Computed values

## monoclinic HfO2 [P21/c], complex formed by Lu replacing Hf and N replacing O
r2SCAN meta-GGA results
remark: the host may rearrange around Lu_Hf–N_O(+3)
E_bind (positive = bound) for (Lu_Hf-N_O)^3+ formed from Lu_Hf^- + N_O^4+: 1.19 eV

## monoclinic ZrO2 [P21/c], F on O's site next to interstitial F
r2SCAN meta-GGA results
remark: F_O–F_i can rearrange into a lower defect; F_i can rearrange into a lower defect
E_bind (positive = bound) for (F_O-F_i)^0 formed from F_O^+ + F_i^-: 0.68 eV